Computed values

Compound & System & Functional & Remark & Result \\
\hline
reaction of adsorbed H₂ with adsorbed Cl to give adsorbed HCl and adsorbed H on Mo(321) pre-covered with 7.2 Cl atoms per nm² & cell cross-section 1.11 nm^2 & harmonic transition-state theory on optB88-vdW//rev-vdW-DF2 & the same calculation in rev-vdW-DF2 missed its lab check on clean surfaces' barriers; the barrier may be too high, as the path starts above the reactants' lowest state & log10 of the forward rate constant in s⁻¹ at 200 °C, per site at unit coverages -4.2; log10 of the forward rate constant in s⁻¹ at 300 °C, per site at unit coverages -1.2; log10 of the forward rate constant in s⁻¹ at 400 °C, per site at unit coverages 0.8; base-10 logarithm of the per-site reverse rate constant in s⁻¹ at 300 °C and unit coverages 6.7 \\
the reaction Al(C2H5)2(CH3O)* → Al(C2H5)(CH3O)* + C2H5* on Al-terminated D023-ZrAl3(110) & - & harmonic transition-state theory on rev-vdW-DF2 & this method missed its lab check on barriers & decadic logarithm of the forward rate coefficient in s⁻¹ at 200 °C 11.7; decadic logarithm of the forward rate coefficient in s⁻¹ at 300 °C 11.8; decadic logarithm of the forward rate coefficient in s⁻¹ at 400 °C 11.9; base-10 logarithm of the per-site reverse rate constant in s⁻¹ at 300 °C and unit coverages 9.3; log10 of the reactive sticking coefficient at 300 °C 0.0 \\
AlHF* → AlH* + F* on Al/Ru-terminated RuAl(110) & - & harmonic transition-state theory on r²SCAN+rVV10//rev-vdW-DF2 & the same calculation in rev-vdW-DF2 missed its lab check on barriers; the slab's lower magnetic state isn't used & decadic logarithm of the forward rate coefficient in s⁻¹ at 200 °C -2.8; decadic logarithm of the forward rate coefficient in s⁻¹ at 300 °C 0.1; decadic logarithm of the forward rate coefficient in s⁻¹ at 400 °C 2.0; base-10 logarithm of the per-site reverse rate constant in s⁻¹ at 300 °C and unit coverages 13.1 \\
O₂(ads) → 2 O(ads) on Ru(0001) covered with 2.9 PF₃ nm⁻² & cell cross-section 1.02 nm^2 & harmonic transition-state theory on rev-vdW-DF2 & this method missed its lab check on clean surfaces' barriers; an adsorbed state may be short-lived; the saddle is mainly another motion than the bond's breaking & decadic logarithm of the forward rate coefficient in s⁻¹ at 200 °C 10.0; decadic logarithm of the forward rate coefficient in s⁻¹ at 300 °C 10.4; decadic logarithm of the forward rate coefficient in s⁻¹ at 400 °C 10.7 \\
breakdown of CHCCHCHCO already adsorbed on platinum (111) into CHCHCCH* and CO* & - & harmonic transition-state theory on r²SCAN+rVV10//rev-vdW-DF2 & the same calculation in rev-vdW-DF2 missed its lab check on barriers & decadic logarithm of the forward rate coefficient in s⁻¹ at 200 °C 5.7; decadic logarithm of the forward rate coefficient in s⁻¹ at 300 °C 7.1; decadic logarithm of the forward rate coefficient in s⁻¹ at 400 °C 8.1; base-10 logarithm of the per-site reverse rate constant in s⁻¹ at 300 °C and unit coverages 1.2 \\
the reaction Rh(MeCp)(chd)* → Rh(cyclo[C(CH2)CHCHCHCH])(chd)* + H* on Rh(211) & chd: 1,3-cyclohexadiene & harmonic transition-state theory on r²SCAN+rVV10//rev-vdW-DF2 & the same calculation in rev-vdW-DF2 missed its lab check on barriers; an adsorbate's ring lies on the surface, and has nearly left its metal; the slab's lower magnetic state isn't used & decadic logarithm of the forward rate coefficient in s⁻¹ at 200 °C 9.4; decadic logarithm of the forward rate coefficient in s⁻¹ at 300 °C 10.0; decadic logarithm of the forward rate coefficient in s⁻¹ at 400 °C 10.4 \\
dissociation of adsorbed Ir(acac)(CO)₂ into adsorbed Ir(acac)(CO) and CO on Ir(111) holding 15.5 Zn adatoms per nm² & 1.61 nm² cell, acac: acetylacetonate & harmonic transition-state theory on RPBE//rev-vdW-DF2 & may be too fast, as any rise to the separated fragments isn't counted; the reactant is unbound in this method, so this means little & decadic logarithm of the forward rate coefficient in s⁻¹ at 200 °C -2.0; decadic logarithm of the forward rate coefficient in s⁻¹ at 300 °C 0.7; decadic logarithm of the forward rate coefficient in s⁻¹ at 400 °C 2.7 \\
Ni(CH₂CHCH₂)₂* dissociation to Ni(CH₂CHCH₂)* and CH₂CHCH₂* on Ni–Si-terminated NiSi(111) with an adlayer of 7.8 Ni atoms nm⁻² & cell cross-section 1.16 nm^2 & harmonic transition-state theory on rev-vdW-DF2 & this method missed its lab check on clean surfaces' barriers; an adsorbed state may be short-lived; the barrier may be far too high, as the path may not begin at the reactant's lowest pose; may be too fast, as any rise to the separated fragments isn't counted & decadic logarithm of the forward rate coefficient in s⁻¹ at 200 °C 8.7; decadic logarithm of the forward rate coefficient in s⁻¹ at 300 °C 9.4; decadic logarithm of the forward rate coefficient in s⁻¹ at 400 °C 9.9 \\
reaction ScI3* + Al* → ScI2* + AlI* on Al/Sc-terminated Al3Sc(111) precovered with 16.4 Al per nm² & cell cross-section 1.16 nm^2 & harmonic transition-state theory on optB88-vdW//rev-vdW-DF2 & the same calculation in rev-vdW-DF2 missed its lab check on clean surfaces' barriers; the surface itself rearranges; the layer rearranges into a lower form than its reference; an adsorbed state may be short-lived; a lower minimum lies just before the saddle; may be too fast, as any rise to the separated fragments isn't counted & log10 of the forward rate constant in s⁻¹ at 200 °C, per site at unit coverages 8.2; log10 of the forward rate constant in s⁻¹ at 300 °C, per site at unit coverages 9.0; log10 of the forward rate constant in s⁻¹ at 400 °C, per site at unit coverages 9.5 \\
cleavage of CH₃Cl* into CH₃* and Cl* on the Al/Cu-terminated (101) surface of θ-phase CuAl₂ & - & harmonic transition-state theory on optB88-vdW//rev-vdW-DF2 & the same calculation in rev-vdW-DF2 missed its lab check on barriers & decadic logarithm of the forward rate coefficient in s⁻¹ at 200 °C 5.9; decadic logarithm of the forward rate coefficient in s⁻¹ at 300 °C 7.0; decadic logarithm of the forward rate coefficient in s⁻¹ at 400 °C 7.7; base-10 logarithm of the per-site reverse rate constant in s⁻¹ at 300 °C and unit coverages -9.2; log10 of the reactive sticking coefficient at 300 °C -4.8 \\
reaction Al(hfac)(CH3)2* → Al(hfac)(CH3)* + CH3* on Al/Cu-terminated η2-CuAl(001) (axes b < c < a) & hfac: hexafluoroacetylacetonate & harmonic transition-state theory on rev-vdW-DF2 & this method missed its lab check on barriers & decadic logarithm of the forward rate coefficient in s⁻¹ at 200 °C 6.7; decadic logarithm of the forward rate coefficient in s⁻¹ at 300 °C 7.8; decadic logarithm of the forward rate coefficient in s⁻¹ at 400 °C 8.6; base-10 logarithm of the per-site reverse rate constant in s⁻¹ at 300 °C and unit coverages 1.8; log10 of the reactive sticking coefficient at 300 °C 0.0 \\
reaction Ni(Me-amd)2* → Ni(Me-amd)* + Me-amd* on Al/Ni-terminated NiAl(110) precovered with 5.5 C2H5 per nm² & 1.64 nm² cell, Me-amd: N,N'-dimethylacetamidinate & harmonic transition-state theory on r²SCAN+rVV10//rev-vdW-DF2 & the same calculation in rev-vdW-DF2 missed its lab check on clean surfaces' barriers; the layer rearranges into a lower form than its reference; the barrier may be far too high, as the path may not begin at the reactant's lowest pose; counts from the reactant's rearranged layer; the top may be too high, as its layer is in a higher form than the reactant's; the search may have missed a lower arrangement of the layer; the barrier may be far too high, as the top wasn't joined to the reactant; getting through the layer probably has a higher barrier; no saddle, as the path falls straight to the products; may be too fast, as any rise to the separated fragments isn't counted & decadic logarithm of the forward rate coefficient in s⁻¹ at 200 °C 2.2; decadic logarithm of the forward rate coefficient in s⁻¹ at 300 °C 3.1; decadic logarithm of the forward rate coefficient in s⁻¹ at 400 °C 3.8 \\
the reaction SiH3Cl* → SiH2Cl* + H* on Ru/Si-terminated CsCl-type RuSi(110) precovered with 13.4 O per nm² & 0.97 nm² cell & harmonic transition-state theory on RPBE//rev-vdW-DF2 & the surface itself rearranges; the layer rearranges into a lower form than its reference; it may split as it lands; the layer has a lower arrangement that the search missed; counts from the reactant's rearranged layer; may include a further rebuilding of the surface; may be too fast, as any rise to the separated fragments isn't counted; the reactant is unbound in this method, so this means little & decadic logarithm of the forward rate coefficient in s⁻¹ at 200 °C -12.2; decadic logarithm of the forward rate coefficient in s⁻¹ at 300 °C -8.1; decadic logarithm of the forward rate coefficient in s⁻¹ at 400 °C -5.3 \\
the reaction SiH3CH3* → SiH2CH3* + H* on Si-terminated tetragonal WSi2(112) precovered with 6.4 Br per nm² & 1.24 nm² cell & harmonic transition-state theory on r²SCAN+rVV10//rev-vdW-DF2 & the same calculation in rev-vdW-DF2 missed its lab check on clean surfaces' barriers; the surface itself rearranges; the layer has a lower arrangement that the search missed & decadic logarithm of the forward rate coefficient in s⁻¹ at 200 °C 2.5; decadic logarithm of the forward rate coefficient in s⁻¹ at 300 °C 3.8; decadic logarithm of the forward rate coefficient in s⁻¹ at 400 °C 4.7 \\
the reaction MoCl5* + Si* → MoCl4* + SiCl* on Mo/Si-terminated tetragonal MoSi2(110) & - & harmonic transition-state theory on optB88-vdW//rev-vdW-DF2 & the same calculation in rev-vdW-DF2 missed its lab check on barriers & log10 of the forward rate constant in s⁻¹ at 200 °C, per site at unit coverages 5.4; log10 of the forward rate constant in s⁻¹ at 300 °C, per site at unit coverages 6.7; log10 of the forward rate constant in s⁻¹ at 400 °C, per site at unit coverages 7.7; base-10 logarithm of the per-site reverse rate constant in s⁻¹ at 300 °C and unit coverages 5.1 \\
CH₃(a) → CH₂(a) + H(a) on the Al-terminated (101̄1) face of Ni₂Al₃ & - & harmonic transition-state theory on rev-vdW-DF2 & this method missed its lab check on barriers & decadic logarithm of the forward rate coefficient in s⁻¹ at 200 °C -1.7; decadic logarithm of the forward rate coefficient in s⁻¹ at 300 °C 0.7; decadic logarithm of the forward rate coefficient in s⁻¹ at 400 °C 2.4; base-10 logarithm of the per-site reverse rate constant in s⁻¹ at 300 °C and unit coverages 0.4 \\